Simulation summary

HLE17 predicts that CrRh2Sn (space group Fm-3m) has a calculated energy gap of 0.00 eV.